First-principles data

We ran r2SCAN+rVV10 with HSE06 band edges on Ag(001)/BaO-terminated cubic perovskite-structured BaTiO₃(001) and found that its n-type Schottky barrier height is 2.12 eV.

When cubic HfC(100) on tetragonal BAsO₄(100), lattice match 2 is calculated with r2SCAN+rVV10 (remark: this method failed a lab check: work of separation), the W_sep is 0.442 J/m^2.

When an orthorhombic Zn₂SnO₄(010) [spinel (110)]/cubic ScNiSb(110) junction is calculated with r2SCAN+rVV10 with HSE06 band edges, the valence band discontinuity ΔE_v (positive if higher in Zn₂SnO₄) is -2.98 eV and the conduction band discontinuity ΔE_c (positive if higher in Zn₂SnO₄) is -0.522 eV.

We ran r2SCAN+rVV10 on hexagonal Cr₂AlC(0001) on cubic Rh(111) and found that its W_sep is 6.70 J/m^2, its shortest interfacial contact distance is 2.56 Å and its contact potential difference (CPD) is -0.337 eV.

We ran r2SCAN+rVV10 with HSE06 band edges on an orthorhombic YF₃(101)/cubic HgF₂(111) junction and found that its valence band discontinuity ΔE_v (positive if higher in YF₃) is -1.70 eV and its conduction band discontinuity ΔE_c (positive if higher in YF₃) is 6.13 eV.

When a cubic SiGe(110)/cubic Y₂O₃(110) junction is calculated with r2SCAN+rVV10 with HSE06 band edges, the valence band discontinuity ΔE_v (positive if higher in SiGe) is 3.66 eV and the conduction band discontinuity ΔE_c (positive if higher in SiGe) is -1.02 eV.

We ran r2SCAN+rVV10 with HSE06 band edges on P63/mmc NbSe2(0001) on P212121 GeF2(101) (remark: this method failed a lab check: a barrier's change between two metals on one substrate) and found that its n-type Schottky barrier height is 3.66 eV and its p-type Schottky barrier height is 1.48 eV.

We ran r2SCAN+rVV10 on hexagonal MoP(101̄0) on cubic Cu(100) and found that its W_sep is 3.03 J/m^2, its shortest interfacial contact distance is 2.21 Å and its contact potential difference (CPD) is 0.730 eV.